Computed values

Q: What does r²SCAN give for an O atom (neighbours Zn at 1.97 Å (which has 4 O), Zn at 2.13 Å (5 O), In at 2.18 Å (6 O), In at 2.21 Å (5 O)) in a-InGaZnO4 model prepared by cooling at 3 K/ps (sample 8, generated by quenching, no defect introduced) (remark: not checked against measurements; a learned potential made the glass)?
A: The initial-state O 1s binding-energy shift (relative to its element's mean in the defect-free film) is 0.37 eV.